First-principles data

According to HSE06 ΔSCF on r2SCAN+rVV10 geometries, a surface Hf atom (bonded to 5 O and N, and to O of the adsorbate; 1.2 Å below the adsorbate-free surface's top heavy atom) beside intact adsorbed EtOH on amine-functionalized monoclinic HfO2(001) bearing 3.8 bridging NH2 and 3.8 bridging OH groups per square nanometer (adsorbed at a surface density of 0.95 × 10¹⁴ per cm²) (remark: its lab check passed, but had no case like this; the surface is metastable, as it has a lower form; its calibration, in a metal, may not carry over; less sure for a transition metal in a compound) has a binding energy Eb of the hafnium 4f7/2 level with respect to the vacuum level of the surface without adsorbates (calibrated to one measured line) of 20.62 eV.